When a surface O atom (bonded to 2 Al, and to Si of the adsorbate; 0.3 Å above the adsorbate-free surface's top heavy atom) beside reacted SiMe3Cl (split into C3H9Si (on O) and Cl (on Al)) on clean α-Al2O3(1-102) slab (adsorbate coverage of 0.82 per nm²) is calculated with r2SCAN+rVV10 (remark: other products may be lower), the smallest bonded O–Al distance is 1.90 Å, the distance from O to its farthest bonded Al neighbor is 2.00 Å and the substrate–adsorbate bond distance d(O–Si) is 1.70 Å.
We ran G₀W₀@r2SCAN + r2SCAN relaxation energies on the Ru_i defect in cubic lanthanum(III) oxide (remark: a lower state may be missing; less sure for a partly filled d or f shell; r2SCAN misplaces the host's 4f levels; the host's gap may be too narrow; not converged with the cell's size; not checked against measurements) and found that its (+3/+2) triple donor level above the valence band is 1.92 eV, its (+2/+1) double donor level above the valence band is 3.51 eV and its (+1/0) donor level above the valence band is 3.82 eV.
When the Sc_Sb defect in rhombohedral antimony tritelluride is calculated with HSE06 hybrid DFT, the d_min(Sc–Te), q = 0 is 2.94 Å and the off-center displacement of Sc (charge state 0) is 0.20 Å.
We ran RPBE//rev-vdW-DF2 on the reaction Mo((CH3)3CN)2(N(CH3)2)2* → Mo((CH3)3CN)2(CH3NCH2)(N(CH3)2)* + H* on Si-terminated tetragonal MoSi2(112) precovered with 4.8 CH3 per nm² (slab area 1.65 × 10⁻¹⁴ cm² per cell) (remark: the barrier may be too high, as the path starts above the reactants' lowest state; the surface itself rearranges; the layer rearranges into a higher form than its reference, and a lower one may exist; the reactant is unbound in this method, so this means little) and found that its forward barrier Ea,fwd, referenced to the adsorbed reactant is 2.83 eV.
We ran B3LYP-D4/C-PCM on the second transition state for cleavage of the Si–O bond in the SiO2 cluster model SiF3-OSi(OH)3 by HF2⁻ in water (6 further explicit waters, etchant at 1 mol/L, associative path; at this point: Si-F forms and H transfer) and found that its distance between the central Si and the leaving O is 1.672 Å, its imaginary frequency magnitude is 106 1/cm, its d(Si–F) of the forming bond is 2.676 Å and its ∠(forming bond, bond to LG) is 79 degrees.
When the reaction Ge-H* + Si2Cl6 → Ge-Si(SiCl3)Cl2* + HCl (ligand exchange on a hydrogen-ended surface; SiCl3 = trichlorosilyl) on Ge(100)-(2×1) with H-Ge-Ge-H surface dimers (slab model with a 1.28 nm² lateral cell) is calculated with RPBE//r2SCAN+rVV10 (remark: not checked against measurements), the adsorption energy of the reactant before it reacts (negative values mean binding) is 0.64 eV, the reaction energy with both reactants and products at infinite separation is 0.91 eV, the energy of the separated products relative to the separated reactants, at the best site found is 0.79 eV, the energy change from separated reactants to products still adsorbed on the surface is 1.43 eV and the desorption energy of the gaseous product is -0.53 eV.
We ran r2SCAN ΔSCF on HSE06 geometries on an added O atom (bonded to 1 H at 0.96 Å and 1 Si at 1.62 Å with an angle of 118°; 2.7 Å into the amorphous SiO2 from the interface) at a Si dangling bond (backed by three O) with added OH (charge 0; 2.6 Å into the amorphous SiO2 from the interface) in a stack of SiO2 layer on the (001) surface of silicon (remark: atoms' shifts narrowly missed their lab check; one small model of the interface) and found that its O 1s chemical shift from the average binding energy in the bulk-like region of the amorphous SiO2 in the absence of the defect is 0.27 eV.
When the band of the rock of CH3 bonded to N (the lower in wavenumber of 2 such; 2 modes per cell) at the reacting site before the step N-Hf(NH2)(NEtMe)2* + NH3 → N-Hf(NH2)2(NEtMe)* + HNEtMe (earlier: Hf(NEtMe)4 binds at N-H and loses NEtMe as HNEtMe, then NH3 replaces the grafted group's NEtMe with NH2, releasing HNEtMe) on (0001) surface of β-Si3N4 bearing 6.0 NH2 and 6.0 NH per square nanometer (computational cell 1.5 nm² in area) is calculated with DFT (PBEsol) (remark: such values missed their lab check in r2SCAN+rVV10), the harmonic vibrational frequency (intensity-weighted average) is 1074 1/cm.
We ran DFT (PBEsol) on the band of the bend of OH bonded to Si (the higher in wavenumber of 2 such; one mode per cell) at the reacting site after the step O-H* + SiMe3(NMe2) → O-SiMe3* + HNMe2 on OH-functionalized 4H-SiC(0001) with one group per top-layer Si atom (computational cell 1.0 nm² in area) (remark: an idealized termination; the product may have lower forms) and found that its harmonic wavenumber is 929 1/cm.
When perovskite-type BaTiO3 in which neodymium replaces 4 of the barium atoms and aluminum replaces 4 of the titanium atoms in 8 formula units (single quasirandom supercell relaxed to zero stress, Cc, pseudocubic axes ordered a ≤ b ≤ c) is calculated with DFT-LDA (remark: the same calculation in r2SCAN+rVV10 missed its lab check), the soft-mode frequency ωs in the a direction is 160 1/cm, the wavenumber of the soft transverse optical phonon polarised along b is 160 1/cm, the frequency of the c-polarised soft phonon is 96 1/cm, the relative contribution of the soft mode to the lattice dielectric constant along a is 0.18, the relative contribution of the soft mode to the lattice dielectric constant along b is 0.18 and the fraction of the c-axis ionic permittivity due to the soft mode is 0.19.
When a gain peak (mostly the antisymmetric deformation of CH3 bonded to Si; the higher in wavenumber of 2 such) in the infrared difference spectrum (after less before, reacting groups only, field normal to the surface, 20 cm-1 line width) of the step O-H* + SiMe3(NMe2) → O-SiMe3* + HNMe2 on hydroxylated bixbyite-phase Y2O3(111) with 3.1 × 10¹⁴ bridging OH per cm² (computational cell 1.9 nm² in area) is calculated with r2SCAN+rVV10 (remark: such values missed their lab check in r2SCAN+rVV10; the product may have lower forms), the harmonic wavenumber is 1484 1/cm.
When Pt on Si's site with added H near the interface of SiO2 on Si0.75Ge0.25(001) strained to Si (3.4 Å from interface 1 on the Si0.75Ge0.25 side) is calculated with HSE06 hybrid DFT (remark: one site in one model), the net spin magnetic moment in charge state -2 is 1 μB and the largest local magnetic moment by Hirshfeld analysis, on Pt, charge state -2 is 0.24 μB.
We ran optB88-vdW//rev-vdW-DF2 on Ni(CH2CHCH2)Cp adsorbed on Al/Ni-terminated NiAl(110) precovered with 2.1 CH3CH(CH2)CH3 per nm² (slab area 0.94 × 10⁻¹⁴ cm² per cell) (remark: the same calculation in rev-vdW-DF2 missed its lab check on clean surfaces) and found that its ΔE_form vs. gas-phase CpNi(CH2CHCH2) is -0.89 eV and its change in adsorbate binding energy from the clean surface (positive = weakened, negative = strengthened) is -0.19 eV.
When adsorbed AlHCl2 → adsorbed AlCl2 + adsorbed H on η2-CuAl(001) with Al/Cu termination, lattice axes labelled so that b < c < a is calculated with rev-vdW-DF2, the breaking Al-H bond distance at the TS is 2.85 Å, the TS imaginary mode frequency with a frozen slab (absolute value) is 265 1/cm, the q_Bader(ads) at the TS is -0.93 e and the zero-point vibrational energy correction to the forward reaction barrier is -0.05 eV.
When a normal Ge-Ge bond near the interface between nitrided GeO2 and Ge(001) (at a depth of 1.1 Å in the Ge from interface 2) is calculated with HISS (remark: one site in one model; one charge is only metastable; its rebonding leaves an atom further out short of a bond; the same calculation in HSE06 missed its lab check), the energy of the +1/0 charge transition level above the valence-band maximum of germanium is -1.26 eV.
We ran HSE06 ΔSCF on r2SCAN+rVV10 geometries on a surface Hf atom (bonded to 5 F and 3 O; 2.0 Å below the adsorbate-free surface's top heavy atom) beside intact adsorbed SiMe3(OMe) on fluorinated monoclinic HfO2(-111), with 18.3 F per nm² (coverage 0.76 per nm²) (remark: its lab check passed, but had no case like this; the surface is metastable, as it has a lower form; its calibration, in a metal, may not carry over; a bond of the surface opens; less sure for a transition metal in a compound) and found that its EB(Hf 4f7/2) (adsorbate-free surface E_vac = 0, calibrated to one experimental line) is 24.71 eV.
When the transfer of one chlorine atom from SiH3Cl* to the surface, leaving SiH3*, on NiSi(111) (Ni/Si-terminated, 2.6 preadsorbed PF3/nm²) (slab area 1.16 × 10⁻¹⁴ cm² per cell) is calculated with RPBE//rev-vdW-DF2, the Ea of the reverse step, with the products adsorbed apart as the reference is 2.05 eV.
When gaseous HfCl3(Me-amd) (name: trichloro(N,N'-dimethylacetamidinato)hafnium) is calculated with binary-encounter-Bethe (BEB) theory on G0W0 levels//ωB97X-D3(BJ) (remark: not checked against measurements), the electron-impact ionisation rate coefficient for Maxwellian electrons at kT = 2 eV is 6.7e-16 m³/s, the electron-impact ionisation rate coefficient for Maxwellian electrons at kT = 3 eV is 5.8e-15 m³/s, the electron-impact ionisation rate coefficient for Maxwellian electrons at kT = 5 eV is 4e-14 m³/s and the electron-impact ionisation rate coefficient for Maxwellian electrons at kT = 10 eV is 2.1e-13 m³/s.
When interstitial Mg in C (Fd-3m) (charge -2, no free-carrier scattering) is calculated with r2SCAN + T-matrix and Boltzmann transport (remark: this method missed its lab check on dopants that give free carriers; rough, as it's largely extrapolated to long waves), the lattice thermal conductivity at 300 K for a defect concentration of 1 × 10²¹ cm⁻³ is 156 W/m·K.
When cadmium diffusing by the vacancy mechanism in hexagonal MoP (molybdenum monophosphide) (P-6m2) (substitutional on the Mo site, paired with V_Mo) is calculated with optB86b-vdW on r2SCAN geometries (remark: not checked against measurements; a structure wasn't relaxed in its final electronic state; a saddle isn't fully relaxed; activation energies built on it missed their lab check), the barrier to migration parallel to the (001) plane is 3.93 eV, the Em (3D), upper bound is 5.59 eV and the highest transition-state energy among the impurity hops, referenced to the ground-state impurity–vacancy complex is 0.56 eV.
When a free-standing (101) slab of tetragonal (P42/nmc) ZrO2 with 6 cation layers (3.6 × 3.6 × 5.2 Å indexing cell, 2 H2O per face, 2 Zr replaced by La and 1 missing O per 45 Å² cell, dopants in the middle layers) is calculated with r2SCAN on r2SCAN+rVV10 geometries (remark: not checked against measurements), the dopant solution energy (source: hexagonal La2O3, sink: monoclinic ZrO2) is 0.110 eV per La.
We ran transition-state theory on rev-vdW-DF2//r2SCAN+rVV10 on the reaction Mg-O-H* + GaMe3 → Mg-O-GaMe2* + CH4 (next cycle's ligand exchange; following O-H* + MgCp2 → O-Mg(C5H5)* + CpH and then O-Mg(C5H5)* + H2O → O-Mg(OH)* + CpH; the grafted Mg is bonded to two O and one OH of the surface) on hydroxylated α-cristobalite SiO2(101) (single silanols, 4.9 OH/nm²) (simulation box cross-sectional area: 1.63 nm2) (remark: r2SCAN+rVV10 missed its lab check on barriers; a higher saddle may lie on the way; the starting surface has a lower form) and found that its decadic logarithm of the unimolecular rate constant (s⁻¹) for reaction of the adsorbed complex at 400 °C is 4.6.
When a Ga dangling bond (backed by two As and one O) with added OH (charge 0; 0.2 Å into the amorphous Al2O3 from the interface; nearest its centre are O at 0.6 Å, H at 1.0 Å and Ga at 1.4 Å) in a stack of Al2O3 on the cation-terminated In0.5Ga0.5As(001) surface is calculated with PBEsol on HSE06 geometries (remark: atoms' shifts narrowly missed their lab check; one small model of the interface; the alloy is an ordered stand-in), the initial-state Ga 2p BE with the defect minus that without it, for one atom 1.4 Å from the defect center is -0.19 eV, the initial-state O 1s BE with the defect minus that without it, for one atom 2.7 Å from the defect center is 0.00 eV, the initial-state O 1s BE with the defect minus that without it, for one atom 2.9 Å from the defect center is 0.23 eV, the initial-state As 3d BE with the defect minus that without it, for one atom 3.0 Å from the defect center is -0.03 eV, the initial-state O 1s BE with the defect minus that without it, for one atom 3.1 Å from the defect center is -0.03 eV and the initial-state As 3d BE with the defect minus that without it, for one atom 3.3 Å from the defect center is 0.02 eV.
When the I_i defect in cubic Ni3Al (trinickel aluminide) (Pm-3m) (another low site, I takes a site of Al and pushes that atom out, I next to 12 Ni, one Al atom moved from its own site to a site of Ni, host Ni displaced off the lattice sites, 0.04 Å from the nearest ideal Al site) is calculated with PBEsol on rescaled r2SCAN geometries (remark: not checked against measurements; run without spin, though r2SCAN would give the crystal moments; the lowest interstitial has a host atom off its site, which may take a high barrier to reach; the small cell strains the interstitial, raising its energy), the relative energy (above r2SCAN's most stable site, which has I next to 12 Ni, one Al atom moved from its own site to a site of Ni, host Ni displaced off the lattice sites; without zero-point energy) is 0.06 eV.